Computed values

| Compound | Space group | Method | Remark | Energy of mixing from Bi2SSeCl2 and Bi2OSeCl2 in the P3m1 structure [meV/atom] |
|---|---|---|---|---|
| monoclinic Bi4SOSe2Cl4 | #8 | HSE06+D3(BJ) | doubtful: the cell and its end members may not have kept one structure | -5.218 |